Simulation summary

splitting of Al(CH3)* into Al* and CH3* on the Al-terminated (10-11) facet of Ni2Al3 by RPBE//rev-vdW-DF2 (remark: the barrier may be too low, as DFT didn't follow the whole path) -> activation barrier from the adsorbed reactant 0.93 eV
ZrC [Fm-3m], in tension along [111], other stresses relaxed by DFT-r2SCAN (remark: past the first instability in r2SCAN) -> strain energy (at 17.5% tensile strain) 447.8 meV/atom, strain energy (at 20% tensile strain) 569.1 meV/atom, strain energy (at 22.5% tensile strain) 699.2 meV/atom, strain energy (at 25% tensile strain) 836.3 meV/atom, strain energy (at 27.5% tensile strain) 978.8 meV/atom, strain energy (at 30% tensile strain) 1125.3 meV/atom
GaAs, S incorporated on the As sublattice next to Be incorporated on the Ga sublattice, charge 0, C3v symmetry, atom: the defect's Be, with 1 S and 3 As as neighbours by DFT-r2SCAN -> single-atom (Einstein) wavenumber (stiffest axis, with all other atoms held) 458 cm-1, single-atom (Einstein) wavenumber (middle axis, with all other atoms held) 458 cm-1, single-atom (Einstein) wavenumber (softest axis, with all other atoms held) 345 cm-1
amorphous 2:1:2 indium-gallium-zinc oxide, Zn atom (bonded to 4 O; 3.04 Å from the defect) at an O vacancy holding one H (charge -1; as H on metal; the missing O was bonded to 1 In, 1 Ga and 1 Zn; nearest metals Ga at 1.5 Å, Zn at 1.9 Å, In at 2.0 Å, Zn at 3.4 Å and Zn at 3.7 Å) by HSE06 on r2SCAN geometries (remark: such values missed their lab check; a learned potential made the glass; it may ionize in a larger cell; metals trap two of the electrons, and in HSE06 such forms are almost never as stable as charge +1) -> quadrupole coupling C_Q of ⁶⁷Zn 15.3 MHz
single Ag atom on freestanding monolayer 1H-WSe2 with a V_W defect by rev-vdW-DF2 on r2SCAN+rVV10 geometries (remark: not checked against measurements; leaving the opening costs more; this method shows no barrier at that structure) -> barrier to pass through the sheet from its deepest site -0.02 eV
Si(111), with one CH3 on each top Si atom, F atom (bonded to Si of the surface) of reacted ClF3 (split into ClF (with no bond to the surface), CH3F (with CH3 from the slab, with no bond to the surface) and F (on Si)), coverage 0.87 per nm² by r2SCAN ΔSCF on r2SCAN+rVV10 geometries (remark: other products may be lower) -> core-level F 1s binding energy (from the vacuum level of the adsorbate-free surface, calibrated to one measured line) 689.58 eV
amorphous SiO2 with a surface OH density of 4.1 nm⁻², band of the Si-O stretch of OH bonded to Si (the higher in wavenumber of 2 such; one mode per cell) at the reacting site before the step O-H* + O-HfI3* → (O)2HfI2* + HI (earlier: HfI4 binds at O-H and loses I as HI), 1.5 nm² cell by r2SCAN+rVV10 (remark: not checked against measurements; one small patch, and a learned potential made the glass) -> infrared intensity (per cell, field normal to the surface) 4.5 km/mol
surface V_Si on LaSi2(101) (ThSi2 prototype, Si termination), ideal cut by RPBE + transition-state theory with r2SCAN vibrations (remark: the same calculation in r2SCAN missed its lab check on pure metals' adatoms; its lowest form is 2 × Si vacancy plus Si adatom; a lower form of the defect may exist; may not be converged with the cell's size; another, rearranged cut of this plane is lower; this ideal face wouldn't be stable in equilibrium) -> log10 of the defect's own diffusion coefficient in cm²/s at 300 °C (along [010]) -12.5
amorphous In-Ga oxide (In:Ga = 1:2), Ga atom (bonded to 4 O; 3.73 Å from the defect) at interstitial H (charge -1; as H on metal; nearest metals Ga at 1.6 Å, Ga at 2.0 Å, Ga at 2.9 Å, Ga at 3.0 Å and In at 3.1 Å) by HSE06 on r2SCAN geometries (remark: such values missed their lab check; a learned potential made the glass; usually not the lowest form at this charge) -> quadrupole coupling C_Q of ⁷¹Ga -17.9 MHz
amorphous 2:1:1 indium-gallium-zinc oxide, O atom (bonded to 3 In and 1 Zn; to 3 In and 1 Ga without the defect; 2.68 Å from the defect) at an O vacancy holding two H (charge 0; as two H on metals; the missing O was bonded to 1 In, 2 Ga and 1 Zn; nearest metals Ga at 1.7 Å, Zn at 1.8 Å, In at 2.2 Å, Ga at 3.1 Å and In at 3.7 Å) by LAK on r2SCAN geometries (remark: such values missed their lab check; a learned potential made the glass) -> quadrupole coupling C_Q of ¹⁷O 2.19 MHz
sapphire (Al2O3), Mn incorporated on the Al sublattice, charge +1, spin 3/2, about C3 symmetry, nucleus: Al with 6 O at 1.83 to 2.02 Å, 2.66 Å from the atom with the most spin by DFT-HSE06 -> quadrupole coupling eQVzz/h of ²⁷Al 4.67 MHz, field-gradient asymmetry η 0.00, net spin on the atom (in its Voronoi cell) 0.002 electrons, net s spin on the atom (in its PAW sphere) 0.001 electrons, net p spin on the atom (in its PAW sphere) 0.001 electrons
hexagonal La2O3 [P-3m1], Cu on La's site, charge +1, spin 1/2, about C1 symmetry, nucleus: La with 7 O at 2.34 to 2.82 Å, 2.73 Å from the atom with the most spin by PBEsol on HSE06 geometries (remark: a lower, rearranged state exists; the isotropic part lacks core polarization) -> isotropic ¹³⁹La hyperfine coupling a -8.88 MHz, axial ¹³⁹La hyperfine coupling b (A∥ = a + 2b) -0.61 MHz
clean AlN(10-10), ordered monolayer of the sulfonic acid C10H5F17O3S (R-SO3H → RSO3* + H*, R = 1H,1H,2H,2H-perfluorodecyl, H* on a surface anion), 2.16 molecules per nm², 1 per cell by rev-vdW-DF2 (remark: this kind of calculation missed its lab check; such tilts were far too large) -> tilt of the tails from the surface normal 54 degrees
metal-insulator-metal stack (amorphous Ta2O5, TiN(001) electrodes, O excess of 5.2 atoms/nm²), Ta atom (bonded to 6 O at 1.87 to 2.18 Å; bonded to the added O; 3.2 Å into the amorphous Ta2O5 from the electrode's outer plane) at interstitial O (1.8 Å into the amorphous Ta2O5 from the electrode's outer plane) in a stack by LAK ΔSCF on r2SCAN geometries (remark: atoms' shifts narrowly missed their lab check; one small model of the interface; includes a wider rearrangement of the stack; a final state screened by an electron from the metal, up to 1 eV under the poorly screened one; the oxide's binding energies are probably too high) -> difference of the Ta 4f binding energy from that of gaseous TaF5 (the solid's counted from the Fermi level, and the gas's from the vacuum level) -10.02 eV
IrSi [Pnma], cleavage fracture on (001) planes, MnP-type structure, axes b < a < c, with a stepped cut in a cell of 5.54 × 6.50 Å by PBEsol on rescaled r2SCAN geometries (remark: not checked against measurements; may be of another magnetic state) -> relaxed work of separation (both faces together, for the lowest structure found in r2SCAN) 4.57 J/m²
elementary step CHCOH* + * → CCOH* + H* on Ir(100) by r2SCAN+rVV10//rev-vdW-DF2 (remark: not checked against measurements) -> reaction energy (each species adsorbed separately) 0.32 eV